[r²SCAN-L] PtRhGe [#216], point defect Ni_{Rh}, 1 in 8: near-Fermi-level density of states (DOS, window half-width ≈ 0.4 eV) = 0.334 states/eV per atom
[DFT (PBEsol)] Mg₂Ba₂AsPO [#63] (remark: doubtful: the gap is so narrow that the bands may be inverted): electron effective mass = 0.14 mₑ